According to transition-state theory on ωB97M-V//r2SCAN+rVV10, the reaction [C11H19O2]* + Mo(CO)6 → [C11H19O2]Mo(CO)5* + CO at a full inhibitor layer of 2,2,6,6-tetramethyl-3,5-heptanedione (enol) (bound by Hthd + OH* → C11H19O2* + H2O; 1.8 per nm²), less one molecule per cell, on amorphous Al2O3 with 7.2×10¹⁴ OH/cm² (A = 1.11 nm², P = 10 Pa) (remark: not checked against measurements; one patch of a glass that a learned potential made; the slab has a lower form; with estimated vibrations) has a log10 of the rate constant of the reaction from the adsorbed state in s⁻¹ (250 °C) of -6.4. According to transition-state theory on optB88-vdW//r2SCAN+rVV10, the reaction O-H* + MoCl5 → O-MoCl4* + HCl at a full inhibitor layer of butanethiol (bound by BuSH + OH* → C4H9S* + H2O; 3.0 per nm²) on hydroxylated monoclinic ZrO2(-111) with 4.5 bridging OH nm⁻² (A = 1.33 nm², P = 10 Pa) (remark: not checked against measurements; from a constrained structure, not a true saddle; with estimated vibrations) has a log10 of the rate constant of the reaction from the adsorbed state in s⁻¹ (400 °C) of -0.3. According to transition-state theory on optB88-vdW//r2SCAN+rVV10, the reaction MoF6 → MoF5* + F* on amorphous WO3 with 4.1 OH/nm² (model of the native oxide on W) (A = 1.46 nm², P = 10 Pa) (remark: r2SCAN+rVV10 missed its lab check on sticking probabilities; from a constrained structure, not a true saddle; one patch of a glass that a learned potential made; with estimated vibrations) has a log10 of the rate constant of the reaction from the adsorbed state in s⁻¹ (250 °C) of 12.7, a log10 of the reverse rate constant in s⁻¹ (250 °C) of 10.1 and a log10 of the forward rate per site in s⁻¹, ignoring the reverse reaction (250 °C) of 4.2. According to transition-state theory on rev-vdW-DF2//r2SCAN+rVV10, the reaction ethanedithiol → HS* + C2H4* + HS* (in which further bonds part too; ethanedithiol = 1,2-ethanedithiol) on clean (111) facet of Cu (A = 0.88 nm², P = 10 Pa) (remark: this method missed its lab check on sticking probabilities; with estimated vibrations) has a log10 of the rate constant of the reaction from the adsorbed state in s⁻¹ (250 °C) of 8.2. At the transition-state theory on HSE06-D3(BJ)//r2SCAN+rVV10 level, the reaction Si-H* + Ru(tmm)(CO)3 → Si-Ru(CO)3(tmm·H)* (Ru(tmm)(CO)3 = tricarbonyl(trimethylenemethane)ruthenium) on H-terminated Si0.5Ge0.5(100)-(2×1) (one H per dimer atom) (A = 1.22 nm², P = 10 Pa) (remark: r2SCAN+rVV10 missed its lab check on sticking probabilities; from a constrained structure, not a true saddle; one random arrangement of the alloy; with estimated vibrations) shows a log10 of the rate constant of the reaction from the adsorbed state in s⁻¹ (250 °C) of -4.9. At the transition-state theory on HSE06-D3(BJ)//r2SCAN+rVV10 level, the reaction [C5H7O2]* + TiCl4 → Cl* + [C5H7O2]TiCl3 at a full inhibitor layer of acetylacetone (enol) (bound by Hacac + NH2* → C5H7O2* + NH3; 3.4 per nm²), less one molecule per cell, on amorphous Si3N4 surface with 4.3 NH2 nm⁻² and 4.3 NH nm⁻² (A = 1.16 nm², P = 10 Pa) (remark: not checked against measurements; its edge-sharing tetrahedra may be unusually reactive; one patch of a glass that a learned potential made; the slab has a lower form; with estimated vibrations) shows a log10 of the rate constant of the reaction from the adsorbed state in s⁻¹ (250 °C) of -13.8. According to transition-state theory on rev-vdW-DF2//r2SCAN+rVV10, the reaction O-H* + HfCp(OMe)3 → O-Hf(OMe)3* + CpH (HfCp(OMe)3 = (cyclopentadienyl)trimethoxohafnium) at a full inhibitor layer of bis(dimethylamino)dimethylsilane (bound by SiMe2(NMe2)2 + H* → SiC4H12N* + C2H7N; 1.7 per nm²) on amorphous HfO2 with 6.7×10¹⁴ OH/cm² (A = 1.19 nm², P = 10 Pa) (remark: not checked against measurements; one patch of a glass that a learned potential made; with estimated vibrations) has a log10 of the rate constant of the reaction from the adsorbed state in s⁻¹ (250 °C) of -4.6. At the transition-state theory on optB88-vdW//r2SCAN+rVV10 level, the reaction EtOH → OEt* + H* (by O-H scission; EtOH = ethanol) on amorphous MoO3 with 4.1 OH per nm² (a model of molybdenum's native oxide) (1.46 nm² cell, gas at 10 Pa) (remark: r2SCAN+rVV10 missed its lab check on sticking probabilities; a lower path may exist; one patch of a glass that a learned potential made; with estimated vibrations) shows a log10 of the rate constant of the reaction from the adsorbed state in s⁻¹ (250 °C) of 1.5. At the transition-state theory on rev-vdW-DF2//r2SCAN+rVV10 level, the reaction O-H* + SiHCl3 → O-SiCl3* + H2 on methylated a-SiO2 (SiOCH model) with 2.8 Si-CH3 and 1.4 OH per nm² (A = 1.45 nm², P = 10 Pa) (remark: this method missed its lab check on sticking probabilities; one patch of a glass that a learned potential made; the slab may have a lower form; with estimated vibrations) shows a log10 of the rate constant of the reaction from the adsorbed state in s⁻¹ (250 °C) of -2.8. At the transition-state theory on optB88-vdW//r2SCAN+rVV10 level, the reaction MoCl5 → MoCl5* (between the inhibitors) at a full inhibitor layer of butanal (bound by butanal → C4H7O* + ½ H2; 3.8 per nm²) on bare Ru(0001) (1.57 nm² cell, gas at 10 Pa) (remark: not checked against measurements; from a constrained structure, not a true saddle; the adsorbed precursor is ionized, so this holds only at about one per cell; the top may be a constrained point on the way into the layer; with estimated vibrations) shows a log10 of the rate constant of the reaction from the adsorbed state in s⁻¹ (400 °C) of 10.4. At the transition-state theory on rev-vdW-DF2//r2SCAN+rVV10 level, the reaction O-H* + Ru(EtCp)2 → O-Ru(EtCp)* + EtCpH (Ru(EtCp)2 = bis(ethylcyclopentadienyl)ruthenium) at a full inhibitor layer of butanethiol (bound by BuSH + OH* → C4H9S* + H2O; 2.7 per nm²), less one molecule per cell, on amorphous TiO2 with 4.1×10¹⁴ OH/cm² (A = 1.46 nm², P = 10 Pa) (remark: not checked against measurements; one patch of a glass that a learned potential made; with estimated vibrations) shows a log10 of the rate constant of the reaction from the adsorbed state in s⁻¹ (250 °C) of -6.4. According to transition-state theory on HSE06-D3(BJ)//r2SCAN+rVV10, the reaction [C4H9S]* + Ru(EtCp)2 → EtCp* + [C4H9S]Ru(EtCp) (Ru(EtCp)2 = bis(ethylcyclopentadienyl)ruthenium) at a full inhibitor layer of butanethiol (bound by BuSH + OH* → C4H9S* + H2O; 3.1 per nm²) on amorphous Ta2O5 with 4.7 OH per nm² (1.27 nm² cell, gas at 10 Pa) (remark: not checked against measurements; from a constrained structure, not a true saddle; one patch of a glass that a learned potential made; the slab has a lower form; with estimated vibrations) has a log10 of the rate constant of the reaction from the adsorbed state in s⁻¹ (250 °C) of -18.2. At the transition-state theory on optB88-vdW//r2SCAN+rVV10 level, the reaction MoOCl4 → MoOCl3* + Cl* at a full inhibitor layer of bis(dimethylamino)dimethylsilane (bound by SiMe2(NMe2)2 → SiC6H17N2* + ½ H2; 2.0 per nm²), less one molecule per cell, on bare Mo(110) (1.54 nm² cell, gas at 10 Pa) (remark: not checked against measurements; with estimated vibrations) shows a log10 of the rate constant of the reaction from the adsorbed state in s⁻¹ (400 °C) of 12.4. According to transition-state theory on optB88-vdW//r2SCAN+rVV10, the reaction RuCp2 → C10H9Ru* + H* (by C-H scission, with the H going to the surface's N; RuCp2 = bis(cyclopentadienyl)ruthenium) at a full inhibitor layer of 3-hexyne (bound by hexyne → C6H9* + ½ H2; 2.8 per nm²) on clean (100) surface of TiN (A = 1.78 nm², P = 10 Pa) (remark: not checked against measurements; a spectator ligand has slipped on or left its metal; an unconfirmed saddle; its electronic state is in doubt; with estimated vibrations) has a log10 of the rate constant of the reaction from the adsorbed state in s⁻¹ (250 °C) of -18.3. According to transition-state theory on rev-vdW-DF2//r2SCAN+rVV10, the reaction [C5H13O2Si]* + Mo(CO)6 → [C5H13O2Si]Mo(CO)5* + CO at a full inhibitor layer of trimethoxy(propyl)silane (bound by Si(nPr)(OMe)3 → SiC5H13O2* + CH2O* + ½ H2; 2.0 per nm²) on clean (110) facet of W (A = 1.48 nm², P = 10 Pa) (remark: not checked against measurements; an unconfirmed saddle; with estimated vibrations) has a log10 of the rate constant of the reaction from the adsorbed state in s⁻¹ (250 °C) of -5.8. According to transition-state theory on HSE06-D3(BJ)//r2SCAN+rVV10, the reaction [C4H9O3P]H* + Ru(EtCp)2 → [C4H9O3P]Ru(EtCp)* + EtCpH (Ru(EtCp)2 = bis(ethylcyclopentadienyl)ruthenium) at a full inhibitor layer of butylphosphonic acid (bound by BuPO3H2 + H* → PC4H10O3* + H2; 5.1 per nm²) on Si(100)-2×1:H, with a single H on every dimer atom (A = 1.18 nm², P = 10 Pa) (remark: not checked against measurements; from a constrained structure, not a true saddle; with estimated vibrations) has a log10 of the rate constant of the reaction from the adsorbed state in s⁻¹ (250 °C) of -58.3.